Simulation summary

low-density a-InGaZnO4 (ρ = 5.53 g/cm³), In atom (neighbours O at 2.08, 2.09, 2.12, 2.14 and 2.19 Å; nearest metal Zn at 3.08 Å; 6.31 Å from the defect) at an O vacancy (charge +1; the missing O was bonded to 1 Ga and 2 Zn; nearest metals Ga at 1.8 Å, Zn at 1.9 Å, Zn at 2.2 Å, Zn at 3.2 Å and Zn at 3.5 Å) / DFT-r2SCAN (remark: a learned potential made the glass; this form is never the stable one in HSE06) / atomic s spin population ρs in the PAW sphere: 0.003 electrons / p-projected spin density integrated over the atomic PAW sphere: 0.003 electrons / d contribution to the atomic spin moment inside the PAW sphere: 0.001 electrons